First-principles data

At the PET-OMAD-S (machine-learned potential) level, Sc2Au2Zn3 in C2/m (-2.4% biaxial strain in the (100) plane) shows an average volume per atom of 17 Å³/atom.
At the vdW-DF3-opt1 level, ordered InTe0.5Se0.25S0.25 in R3m, #160 (+2.25% biaxial strain parallel to (0001)) shows an energy relative to the unstrained structure of 5.482 meV atom⁻¹ and an average in-plane stress (tensile positive) of 1.257 GPa.